{"compound": "NaBaGeNbO6", "space_group": "F-43m, cubic", "system": "temperature: 300", "method": "Boltzmann equation in PET-MAD, on a structure that the potential relaxed and DFT didn't", "direction-averaged lattice thermal conductivity at room temperature from the phonon BTE with a machine-learning interatomic potential [W/(m·K)]": 9.12, "largest eigenvalue of the κl tensor at room temperature (MLIP + BTE) [W/(m·K)]": 9.12, "lattice thermal conductivity along the least conductive direction at room temperature (BTE, machine-learned potential) [W/(m·K)]": 9.12, "ratio of maximum to minimum directional lattice thermal conductivity at room temperature from the Boltzmann transport equation with a machine learning interatomic potential": 1.00, "isotopically pure mean κL at room temperature (MLIP, BTE) [W/(m·K)]": 9.17, "MLIP-predicted mean relative line width of the phonon modes at room temperature from the Peierls-Boltzmann equation [%]": 2.10}
{"compound": "CuAgAsP3", "space_group": "P-1, triclinic", "method": "r2SCAN+rVV10", "net spin moment [μB per atom]": 0.00}
{"compound": "TaV3O10", "space_group": "P4/n, tetragonal", "method": "derived from perturbation theory for the dielectric response (r2SCAN)", "maximum refractive index n over all polarization directions": 2.47, "largest principal value of Z*(V) [e]": 8.92}
{"compound": "AlB2-type GdB2", "method": "r2SCAN", "absolute ratio of negative- to positive-Grüneisen mode contributions to thermal expansion at room temperature, calculated with r²SCAN [%]": 0.00, "orientationally averaged coefficient of linear thermal expansion αL at room temperature from fully quasiharmonic r²SCAN calculations [ppm/K]": 7.5}
{"compound": "KZr2SbSe6", "space_group": "P-31m, trigonal", "system": "temperature: 600, bands: hse06, doping: 21", "method": "r2SCAN's bands fitted to HSE06's (with spin-orbit coupling)", "Eg used (HSE06+SOC, < 0 for band overlap) [eV]": 1.89}
{"compound": "CdIn2SiP4", "space_group": "I-42m, tetragonal", "system": "(101) surface plane", "method": "r2SCAN", "surface energy [J/m^2]": 0.92}
{"compound": "V2Mo6MnFe", "space_group": "R3m, rhombohedral", "system": "(01-12) surface plane", "method": "r2SCAN", "surface energy [J/m^2]": 2.89}
{"compound": "CuAgP4", "space_group": "P-1, triclinic", "method": "r2SCAN", "volume [Å3/atom]": 17.4}